| Compound | Space group | Case | Theory | Remark | Result |
|---|---|---|---|---|---|
| orthorhombic CoPt2Ni9 | Cmmm | - | DFT-LDA | - | calculated bandgap energy 0.00 eV |
| tetragonal CuSiP2 | I-42d | (001) in-plane biaxial strain of +2.4% | DFT (PBE) | - | lattice parameter a 5.445 Å; length of lattice vector c 10.03 Å; calculated density 3.432 g/cm^3; ⟨d_NN⟩ 2.294 Å; minimum first-shell distance around Si 2.290 Å; first-shell Si bond distance (max.) 2.290 Å |
| triclinic GeSiO4 | P1 | ordered C2 structure with 25% unlike-atom pairs | PBE+D3 | doubtful: it includes the strain energy of another functional's geometry | ΔE relative to the P21 configuration -18.55 meV/atom |
| Na2TaNbO6 | Pm | - | DFT (PBEsol) | - | calculated bandgap energy 2.11 eV |
| Sr2LaRuO6 | R-3 | -3% biaxial strain in the (11-20) plane | DFT (PBE) | doubtful | m_h* (harmonic average over directions) 3.236 mₑ |
| rhombohedral W2Co3Ag | R-3m | - | optB88-vdW | - | DOS within ~0.2 eV of E_F 1.598 states/eV per atom; spin polarization near the Fermi level -37.45 %; maximum site-projected spin moment 0.903 μ_B |
| tetragonal V3PdCd8 | P4/mmm | - | DFT (PBE) | not the ground state | DOS within ~0.4 eV of E_F 0.830 states/eV per atom; spin polarization near the Fermi level 27.19 %; maximum site-projected spin moment 2.564 μ_B |
| SnC | P63mc | at 8 GPa | DFT (PBEsol) | - | volume 15.1 Å^3/atom |